VSi in Pnma
functional: DFT (r2SCAN)
formation energy from the elements: -0.42 eV atom⁻¹

ZrTa2TiSi4 in Pmm2
functional: DFT (r2SCAN)
remark: doubtful: it includes the strain energy of another functional's geometry
formation energy from the elements: -0.36 eV atom⁻¹

Ba4As3 in I-43d
functional: MACE-MPA-0 (machine-learned potential)
formation energy from the elements: -1.06 eV atom⁻¹

Nb3ZrN4 in Pm-3m
functional: DFT (PBEsol)
remark: doubtful: it includes the strain energy of another functional's geometry
formation energy from the elements: -1.42 eV atom⁻¹